Task: estimate the HSE06 on r²SCAN geometries result for an In atom (bonded to 6 O; 3.23 Å from the defect) at interstitial H (charge +1; as a hydroxyl; nearest metals In at 2.5 Å, In at 2.6 Å, Ga at 2.9 Å, In at 3.2 Å and In at 3.5 Å) in underdense amorphous InGaZnO₄ of density 5.53 g/cm³ (remark: such values missed their lab check, which had only other elements; a learned potential made the glass).
Answer: ¹¹⁵In quadrupolar coupling constant C_Q 212 MHz

Q: What does LAK on r²SCAN geometries give for an In atom (bonded to 5 O at 2.10 to 2.35 Å) in amorphous mixed oxide of indium, gallium and zinc in the atomic proportions 5:1:6 (defect-free, melt-quenched sample 7) (remark: such values missed their lab check, which had only other elements; a learned potential made the glass)?
A: The ¹¹⁵In quadrupolar coupling constant C_Q is -216 MHz.

Q: What does LAK on r²SCAN geometries give for an In atom (bonded to 5 O and 1 H; to 6 O without the defect; 2.11 Å from the defect) at an O vacancy holding two H (charge +2; as one H on metal and a hydroxyl; the missing O was bonded to 1 In and 2 Ga; nearest metals Ga at 1.9 Å, In at 2.1 Å, Ga at 2.5 Å, In at 3.1 Å and Ga at 3.5 Å) in amorphous In-Ga-Zn oxide (In:Ga:Zn = 2:3:1) (remark: such values missed their lab check, which had only other elements; a learned potential made the glass)?
A: The ¹¹⁵In quadrupolar coupling constant C_Q is 235 MHz.

Task: estimate the r²SCAN with semicore states result for an In atom (bonded to 6 O at 2.11 to 2.43 Å) in amorphous indium-gallium oxide (1:5 In:Ga) (defect-free, melt-quenched sample 6) (remark: such values missed their lab check, which had only other elements; a learned potential made the glass).
Answer: ¹¹⁵In quadrupolar coupling constant C_Q -185 MHz

Task: estimate the DFT (r2SCAN) result for an In atom (bonded to 6 O; 3.50 Å from the defect) at an O vacancy holding two H (charge +2; as one H on metal and a hydroxyl; the missing O was bonded to 2 Ga; nearest metals Ga at 1.8 Å, Ga at 2.0 Å, Ga at 2.7 Å, In at 3.3 Å and In at 3.5 Å) in amorphous indium-gallium oxide (1:2 In:Ga) (remark: such values missed their lab check, which had only other elements; a learned potential made the glass).
Answer: ¹¹⁵In quadrupolar coupling constant C_Q -119 MHz and EFG tensor asymmetry 0.66

Task: estimate the DFT (r2SCAN) result for an In atom (bonded to 5 O; to 6 O without the defect; 2.49 Å from the defect) at an O vacancy (charge +2; the missing O was bonded to 2 In and 2 Zn; nearest metals In at 2.4 Å, In at 2.5 Å, Zn at 2.6 Å, Zn at 2.6 Å and Zn at 3.4 Å) in amorphous In-Zn oxide (In:Zn = 1:5) (remark: such values missed their lab check, which had only other elements; a learned potential made the glass).
Answer: ¹¹⁵In quadrupolar coupling constant C_Q -250 MHz and EFG tensor asymmetry 0.81

Q: What does DFT (r2SCAN) give for an In atom (bonded to 5 O; 3.57 Å from the defect) at an O vacancy holding two H (charge +2; as one H on metal and a hydroxyl; the missing O was bonded to 2 In and 1 Ga; nearest metals Ga at 1.9 Å, In at 2.2 Å, In at 2.2 Å, In at 3.4 Å and In at 3.7 Å) in amorphous In-Ga oxide (In:Ga = 2:1) (remark: such values missed their lab check, which had only other elements; a learned potential made the glass)?
A: The ¹¹⁵In quadrupolar coupling constant C_Q is -176 MHz and the EFG tensor asymmetry is 0.48.

Q: What does LAK on r²SCAN geometries give for an In atom (bonded to 6 O at 2.10 to 2.48 Å) in amorphous mixed oxide of indium, gallium and zinc in the atomic proportions 1:1:4 (defect-free, melt-quenched sample 6) (remark: such values missed their lab check, which had only other elements; a learned potential made the glass)?
A: The ¹¹⁵In quadrupolar coupling constant C_Q is 355 MHz.

Task: estimate the DFT (r2SCAN) result for an In atom (bonded to 5 O; 2.68 Å from the defect) at interstitial H (charge +1; as a hydroxyl; nearest metals Zn at 2.2 Å, Zn at 2.5 Å, In at 2.7 Å, In at 2.8 Å and Zn at 2.8 Å) in amorphous indium-zinc oxide (1:3 In:Zn) (remark: such values missed their lab check, which had only other elements; a learned potential made the glass).
Answer: ¹¹⁵In quadrupolar coupling constant C_Q -228 MHz and EFG tensor asymmetry 0.57

Task: estimate the DFT (r2SCAN) result for an In atom (bonded to 5 O; 3.13 Å from the defect) at an O vacancy (charge 0; the missing O was bonded to 2 In and 2 Zn; nearest metals Zn at 1.4 Å, In at 1.8 Å, Zn at 2.3 Å, In at 3.1 Å and Zn at 3.2 Å) in amorphous In-Ga-Zn oxide (In:Ga:Zn = 1:3:2) (remark: such values missed their lab check, which had only other elements; a learned potential made the glass; the sign means little, as η is near 1).
Answer: ¹¹⁵In quadrupolar coupling constant C_Q 234 MHz and EFG tensor asymmetry 0.94

Task: estimate the DFT (r2SCAN) result for an In atom (bonded to 6 O; to 5 O without the defect; 2.20 Å from the defect) at an O vacancy (charge +2; the missing O was bonded to 4 In; nearest metals In at 2.1 Å, In at 2.2 Å, In at 2.5 Å, In at 2.7 Å and In at 3.0 Å) in amorphous mixed oxide of indium, gallium and zinc in the atomic proportions 10:1:1 (remark: such values missed their lab check, which had only other elements; a learned potential made the glass; includes a lasting rearrangement of the glass).
Answer: ¹¹⁵In quadrupolar coupling constant C_Q -158 MHz and EFG tensor asymmetry 0.17

Q: What does DFT (r2SCAN) give for an In atom (bonded to 6 O; 3.25 Å from the defect) at interstitial H (charge -1; as H on metal; nearest metals Zn at 1.7 Å, In at 1.9 Å, In at 2.2 Å, In at 2.8 Å and In at 3.2 Å) in amorphous In-Ga-Zn oxide (In:Ga:Zn = 3:1:2) (remark: such values missed their lab check, which had only other elements; a learned potential made the glass; usually not the lowest form at this charge)?
A: The ¹¹⁵In quadrupolar coupling constant C_Q is 200 MHz and the EFG tensor asymmetry is 0.52.

Q: What does r²SCAN with semicore states give for an In atom (bonded to 6 O at 2.08 to 2.30 Å) in amorphous indium-zinc oxide (2:1 In:Zn) (defect-free, melt-quenched sample 3) (remark: such values missed their lab check, which had only other elements; a learned potential made the glass)?
A: The ¹¹⁵In quadrupolar coupling constant C_Q is -173 MHz.

Task: estimate the HSE06 on r²SCAN geometries result for an In atom (neighbours O at 2.09, 2.10, 2.15, 2.15 and 2.20 Å; nearest metal Zn at 2.99 Å; 2.35 Å from the defect) at an O vacancy (charge +2; the missing O was bonded to 4 In; nearest metals In at 2.2 Å, In at 2.3 Å, In at 2.4 Å, In at 2.8 Å and Zn at 3.2 Å) in amorphous indium-zinc oxide (1:1 In:Zn) (remark: such values missed their lab check, which had only other elements; a learned potential made the glass).
Answer: ¹¹⁵In quadrupolar coupling constant C_Q 356 MHz and EFG tensor asymmetry 0.01

Q: What does HSE06 on r²SCAN geometries give for an In atom (bonded to 6 O; 3.32 Å from the defect) at an O vacancy holding one H (charge +1; as H on metal; the missing O was bonded to 2 In and 2 Zn; nearest metals Zn at 1.8 Å, In at 2.2 Å, In at 2.2 Å, Zn at 2.9 Å and Zn at 3.5 Å) in amorphous In-Ga-Zn oxide (In:Ga:Zn = 5:1:3) (remark: such values missed their lab check, which had only other elements; a learned potential made the glass)?
A: The ¹¹⁵In quadrupolar coupling constant C_Q is -260 MHz.

Task: estimate the LAK on r²SCAN geometries result for an In atom (bonded to 4 O; 3.86 Å from the defect) at interstitial H (charge -1; as a hydroxyl; nearest metals Zn at 2.6 Å, Ga at 2.7 Å, In at 2.7 Å, In at 2.7 Å and Zn at 3.1 Å) in amorphous In-Ga-Zn oxide (In:Ga:Zn = 2:1:1) (remark: such values missed their lab check, which had only other elements; a learned potential made the glass; it may ionize in a larger cell; metals trap two of the electrons, and in HSE06 such forms are almost never as stable as charge +1).
Answer: ¹¹⁵In quadrupolar coupling constant C_Q 155 MHz